Sc<sub>2</sub>S (P4/nmm, tetragonal), (001) surface plane, terminated by S over Sc by r²SCAN -> work function Φ 3.6 eV
β-antimony trioxide, S<sub>O</sub>, crystallographic site 8e at (0.15, 0.06, 0.86), synthesis conditions most favoring the defect by r2SCAN with HSE06 band edges (remark: further charges may be stable) -> defect formation energy ΔH<sub>D</sub>,q (q = 0, E<sub>F</sub> = E<sub>V</sub>) 0.66 eV
alpha-tin monoxide (P4/nmm, tetragonal), N<sub>O</sub>-H<sub>i</sub> by HSE (remark: shallow levels aren't counted) -> only stable charge state 0 e
indium phosphide (InP), Si<sub>In</sub>-Si<sub>In</sub> by HSE -> E<sub>b</sub> for (Si<sub>In</sub>–Si<sub>In</sub>) (q = +2) from Si<sub>In</sub> (q = +1) + Si<sub>In</sub> (q = +1) (> 0 is attractive) -0.41 eV
ErMoO<sub>4</sub>Cl (C2/m, monoclinic), Mo<sub>Er</sub>, Δμ at the growth limit of lowest defect ΔH<sub>f</sub> by r2SCAN with HSE06 band edges -> defect formation energy ΔH<sub>D</sub>,q (q = +3, E<sub>F</sub> = E<sub>V</sub>) -2.20 eV, defect formation energy ΔH<sub>D</sub>,q (q = +2, E<sub>F</sub> = E<sub>V</sub>) -1.61 eV, defect formation energy ΔH<sub>D</sub>,q (q = +1, E<sub>F</sub> = E<sub>V</sub>) -0.41 eV, defect formation energy ΔH<sub>D</sub>,q (q = 0, E<sub>F</sub> = E<sub>V</sub>) 1.37 eV, defect formation energy ΔH<sub>D</sub>,q (q = -1, E<sub>F</sub> = E<sub>V</sub>) 5.33 eV, defect formation energy ΔH<sub>D</sub>,q (q = -3, E<sub>F</sub> = E<sub>V</sub>) 13.56 eV
CaAu<sub>3</sub>Al<sub>7</sub> (R-3c, rhombohedral), (11-23) surface plane, terminated by Al over Ca and, on the other side, terminated by Al over 2 Al by r²SCAN -> averaged surface energy E<sub>surf</sub> 1.22 J/m2, directionally averaged mean tensile surface stress f 0.8 N/m
alpha-tin selenide (Pnma, orthorhombic), In<sub>Sn</sub> by r2SCAN+rVV10 with HSE06 band edges -> 300 K emission peak width (FWHM) for capture of a CBM electron by the 0 charge state 0.27 eV
BeGeAs2 (I-42d), (101) surface, ending in half a plane of As over Be, from the bulk band edges by HSE -> conduction band minimum below the vacuum level 3.6 eV